{"compound": "CrTbB4", "space_group": "Pbam, #55", "method": "r2SCAN", "remark": "4f moments left out", "net spin moment [μB/atom]": 0.00}
{"compound": "CoAs", "space_group": "P63/mmc", "system": "(10-10) surface", "method": "r2SCAN+rVV10", "E_vac − EF [eV]": 5.15}
{"compound": "SnBaO3", "space_group": "R-3, #148", "method": "derived from AFQMC on cohesion (with the RPA's size correction)", "correlation contribution to E_coh [eV/atom]": 2.16}
{"compound": "Sc5Ru4Pb", "space_group": "R-3m", "system": "(0001) surface", "method": "r2SCAN", "surface energy σ [J m-2]": 1.18}